Relaxed structures from a DFT study of Be on Si's site next to Cl on C's site in SiC (P63mc); 4H polytype, on the Si site with 4 C at 1.88 to 1.89 Å and the C site with 4 Si at 1.88 to 1.90 Å

They can include metastable forms, forms that only their symmetry keeps from distorting, and reference structures, such as a clean host or a free molecule. Many lattices were held, and may come from another functional. Learned potentials proposed many of the starting structures, and made any amorphous part.

A supercell with the defect (1 Be, 79 C, 1 Cl and 79 Si atoms, charge -1), relaxed in r2SCAN:
160
Lattice="-6.1558 10.6622 0 7.6948 -2.6655 -10.0772 -12.3116 -5.3311 0" pbc="T T T"
Si 0.023 -0.035 -10.072
Si 1.575 2.659 -10.07
Si 0.003 5.342 -10.069
Si 1.595 -2.676 -10.039
Si 4.561 -2.665 -10.037
Si -1.293 2.514 -9.976
Be -4.936 2.473 -9.947
Si -3.079 6.014 -9.821
C -6.153 -5.319 -8.191
C -3.076 -5.332 -8.19
C -7.697 -2.664 -8.19
C -4.616 -2.66 -8.192
C -1.542 -2.666 -8.189
C 1.503 -2.634 -8.153
C 4.656 -2.633 -8.151
C -9.234 0.001 -8.187
C -6.162 -0.005 -8.19
C -3.076 0 -8.19
C 0.001 0.006 -8.184
C 3.076 0.002 -8.187
C -4.633 2.649 -8.172
C -10.769 2.663 -8.188
C -7.697 2.662 -8.189
C -1.527 2.657 -8.17
C 1.545 2.669 -8.182
C -6.15 5.333 -8.191
C -0.001 5.334 -8.183
C -3.074 5.295 -8.119
Si -4.619 -6.222 -7.57
Si -3.077 -3.553 -7.574
Si -0.003 -3.552 -7.556
Si -6.155 -3.547 -7.57
Si -7.694 -0.887 -7.56
Si -4.62 -0.88 -7.57
Si -1.541 -0.889 -7.562
Si 4.625 -0.879 -7.553
Si -9.229 1.781 -7.561
Si -6.145 1.781 -7.561
Si -3.119 1.781 -7.572
Si 3.082 1.775 -7.554
Si -7.685 4.437 -7.573
Si -4.623 4.403 -7.572
Si 1.542 4.447 -7.553
Si -3.078 7.135 -7.618
Si 1.531 -0.883 -7.541
Si 0.019 1.766 -7.534
Si -1.539 4.446 -7.545
Si 0.003 7.123 -7.545
C -7.706 -6.213 -5.662
C -9.237 -3.553 -5.662
C -3.078 -3.553 -5.674
C -6.158 -3.55 -5.673
C -10.773 -0.887 -5.658
C -7.697 -0.889 -5.664
C -4.617 -0.877 -5.672
C -1.539 -0.888 -5.664
C -12.312 1.776 -5.652
C -9.236 1.777 -5.661
C -6.163 1.773 -5.657
C -3.072 1.779 -5.666
C 0.001 1.778 -5.651
C -10.776 4.441 -5.671
C -7.688 4.436 -5.671
C -4.62 4.448 -5.664
C -1.534 4.442 -5.655
C -6.158 7.106 -5.66
C -3.081 7.123 -5.672
C 1.536 -0.879 -5.649
Si -6.173 -5.337 -5.07
Si -4.618 -2.648 -5.078
Si -4.617 2.672 -5.053
Si -9.22 5.322 -5.085
Si -3.083 5.346 -5.054
Si -9.239 -5.326 -5.027
Si -10.77 -2.663 -5.03
Si -7.7 -2.664 -5.04
Si -1.532 -2.666 -5.048
Si -12.311 0.001 -5.029
Si -9.232 0.001 -5.034
Si -6.16 0.005 -5.039
Si -3.074 0.008 -5.042
Si -0.002 0 -5.028
Si -10.775 2.663 -5.035
Si -7.692 2.659 -5.041
Si -1.543 2.668 -5.033
Si -6.148 5.33 -5.045
Si -4.611 7.997 -5.043
Si -1.55 7.996 -5.04
C -7.698 -2.672 -3.159
C -4.616 -2.656 -3.173
C -6.152 -0.004 -3.155
C -3.08 -0.002 -3.155
C -13.851 2.669 -3.153
C -4.614 2.67 -3.165
C -12.326 5.321 -3.175
C -9.219 5.321 -3.174
C -6.155 5.328 -3.15
C -3.077 5.334 -3.157
C -7.692 7.993 -3.159
C -9.235 -5.333 -3.147
C -10.773 -2.667 -3.146
C -12.309 0.001 -3.143
C -9.23 -0.001 -3.146
C -0.006 -0.001 -3.143
C -10.772 2.667 -3.145
C -7.691 2.664 -3.149
C -1.54 2.665 -3.146
C -4.62 7.997 -3.149
Si -10.779 6.212 -2.808
Si -10.774 -4.446 -2.509
Si -7.704 -4.444 -2.479
Si -12.311 -1.778 -2.513
Si -9.231 -1.78 -2.51
Si -6.173 -1.779 -2.519
Si -3.065 -1.775 -2.522
Si -13.852 0.892 -2.517
Si -10.768 0.887 -2.509
Si -7.687 0.882 -2.505
Si -4.617 0.899 -2.523
Si -1.545 0.889 -2.501
Si -12.318 3.545 -2.479
Si -9.231 3.536 -2.526
Si -6.148 3.55 -2.521
Si -15.389 3.553 -2.515
Si -3.078 3.557 -2.522
Si -7.681 6.223 -2.532
Si -4.611 6.221 -2.523
Si -6.153 8.885 -2.515
C -6.211 -1.773 -0.658
C -4.619 0.935 -0.65
C -9.177 8.891 -0.657
C -10.789 -4.448 -0.619
C -12.31 -1.775 -0.622
C -9.231 -1.779 -0.62
C -13.856 0.877 -0.624
C -10.761 0.887 -0.619
C -7.68 0.883 -0.616
C -1.554 0.894 -0.613
C -15.392 3.549 -0.624
C -12.326 3.523 -0.625
C -9.222 3.526 -0.627
C -6.152 3.557 -0.623
C -3.076 3.559 -0.625
C -13.874 6.209 -0.624
Cl -10.816 6.184 -0.611
C -7.671 6.218 -0.626
C -4.608 6.221 -0.625
C -6.155 8.881 -0.621
Si -10.77 -2.668 -0.005
Si -7.694 -2.71 -0.007
Si -15.382 -0.003 -0.002
Si -12.307 0.002 -0.007
Si -9.222 -0.005 -0.001
Si -0.017 0.004 0
Si -16.923 2.672 0.001
Si -13.838 2.663 -0.01
Si -10.813 2.672 0
Si -4.611 2.672 -0.005
Si -1.539 2.664 -0.003
Si -15.383 5.339 -0.01
